AM05 predicts that LiSrP in P-6m2 (+2.4% biaxial strain in the (11-20) plane, other dimensions held) has an energy difference ΔE with respect to the unstrained lattice of 8.455 meV atom⁻¹ and a mean in-plane normal stress in the tension-positive convention of 2.362 GPa. r2SCAN meta-GGA predicts that Ga3 Os1 in P4_2/mnm, No. 136 (+2.4% biaxial strain in (001), no Poisson relaxation) has an energy difference ΔE with respect to the unstrained lattice of 20.22 meV atom⁻¹ and a mean in-plane normal stress in the tension-positive convention of 7.136 GPa. SevenNet-l3i5 (machine-learned potential) gives Be1 Te4 Zn3 in P-4m2, No. 115 (+2.4% biaxial strain in (100), no Poisson relaxation) an energy difference ΔE with respect to the unstrained lattice of 10.51 meV atom⁻¹ and a mean in-plane normal stress in the tension-positive convention of 2.394 GPa. DFT-LDA gives alpha-GeTe in R3m, No. 160 (-1% [1-100] uniaxial strain) an energy difference ΔE with respect to the unstrained lattice of 0.670 meV atom⁻¹ and an axial stress under uniaxial loading (tensile positive) of -0.827 GPa. SG4 predicts that zinc-blende GaAs in F-43m (+2.4% uniaxial strain along [111]) has an energy difference ΔE with respect to the unstrained lattice of 4.952 meV atom⁻¹ and an axial stress under uniaxial loading (tensile positive) of 3.030 GPa. BEEF-vdW predicts that Cd1 Cu2 S2 Si1 Te2 in C2, No. 5 (-1% [001] uniaxial strain) has an energy difference ΔE with respect to the unstrained lattice of 0.311 meV atom⁻¹ and an axial stress under uniaxial loading (tensile positive) of -0.407 GPa. SOGGA11 gives Sn2GeSe3 in P3m1 (+1.6% biaxial strain in the (11-20) plane, other dimensions held) (remark: doubtful) an energy difference ΔE with respect to the unstrained lattice of 5.514 meV atom⁻¹ and a mean in-plane normal stress in the tension-positive convention of 2.451 GPa. r2SCAN+SOC gives orthorhombic LaScO3 in Pnma (+1.6% biaxial strain in the (001) plane, other dimensions held) an energy difference ΔE with respect to the unstrained lattice of 7.555 meV atom⁻¹ and a mean in-plane normal stress in the tension-positive convention of 5.479 GPa. DFT-LDA predicts that Cd4 Mg1 Se5 Te1 Zn1 in Cm, No. 8 (-2% biaxial strain parallel to (001)) has an energy difference ΔE with respect to the unstrained lattice of 4.827 meV atom⁻¹ and a mean in-plane normal stress in the tension-positive convention of -1.449 GPa. HSE06 hybrid DFT gives Ge8SiC in Imm2 (-1.2% biaxial strain in the (001) plane) an energy difference ΔE with respect to the unstrained lattice of 3.127 meV atom⁻¹ and a mean in-plane normal stress in the tension-positive convention of -2.100 GPa. DFT (PBEsol) gives Pt1 Ru1 Sc2 in P4/mmm, No. 123 (+1% biaxial strain parallel to (100)) an energy difference ΔE with respect to the unstrained lattice of 3.127 meV atom⁻¹ and a mean in-plane normal stress in the tension-positive convention of 3.005 GPa. DFT (PBEsol) gives zinc-blende BeO (+2% biaxial strain in (110), no Poisson relaxation) an energy difference ΔE with respect to the unstrained lattice of 8.280 meV atom⁻¹ and a mean in-plane normal stress in the tension-positive convention of 10.36 GPa.